Within r²SCAN, Al1 Li1 Mg2 O4 (Fmmm, no. 69) is found to have a mass density of 3.53 g/cm^3, an energy above the convex hull of competing phases of 29 meV per atom and an atomisation energy per atom of 5.44 eV atom⁻¹.
Mo3 S3 Tl1 (P63/m, no. 176) was studied in r2SCAN+rVV10, where its atomic volume equals 20.5 Å^3/atom.
CaThO3 (R3c) was studied in HSE, where its calculated minimum direct band gap equals 5.69 eV, its mass density equals 6.66 g/cm^3 and its energy above the convex hull of competing phases equals 124 meV per atom. Experimentally, CaThO3 (perovskite type) has a density of 6.368 g/cm³ (X-ray cell volume).
Within an independent-particle absorption spectrum (r2SCAN, shifted to HSE06's gap), Ag5 Cl9 Hg2 (C2/m, no. 12) (gap: HSE06, wavelength: 589, thickness: 500) is found to have a calculated offset of the absorption edge above E_g of 1.08 eV, a variation of the optical absorption onset with polarisation of 0.52 eV, an optical absorption coefficient α at 589 nm of 0.00 per μm, a maximum theoretical power conversion efficiency (PCE) of a solar absorber layer 500 nm thick of 3.9 %, a real part of the complex refractive index at 589 nm of 2.06 and a 589 nm birefringence of 0.238.
Within GGA-PBE, Cs1 Mg4 Sb3 (P4/mmm, no. 123) (spin polarization neglected) is found to have an E_f of -0.51 eV atom⁻¹.
Within GGA-PBE, Hf1 V2 (P63/mmc, no. 194) is found to have a mass density of 9.53 g/cm^3, an energy above the convex hull of competing phases of 13 meV per atom, an atomisation energy per atom of 5.71 eV atom⁻¹ and a DOS at E_F of 1.87 per eV per atom. In the lab, Hf1 V2 (Laves C15, Fd-3m) shows a density of 9.3 g/cm³.
Within r²SCAN, As1 Ca2 Ge1 Pd4 (Pmn21, no. 31) is found to have a total magnetic moment per atom of 0.00 μB per atom.
Within r2SCAN+rVV10, Ba1 F5 La1 (C2/c, no. 15) is found to have a B_0 of 69 GPa.
Cu1 Li1 Se1 (P4/nmm, no. 129) was studied in r²SCAN, where its mass density equals 4.99 g/cm^3 and its energy above the convex hull of competing phases equals 79 meV per atom.
Within r²SCAN, β-cobalt(III) oxyhydroxide is found to have a total magnetic moment per atom of 0.00 μB per atom.
As2 Ca1 Cu3 (R-3m, no. 166) was studied in HSE06+D3, where its total magnetic moment per atom equals 0.00 μB per atom.
CsCuS (Cmcm) was studied in r2SCAN, on the structure from r2SCAN+rVV10, of the electrons alone, where its index of refraction computed with r²SCAN equals 2.005 and its birefringence calculated with r²SCAN equals 0.325.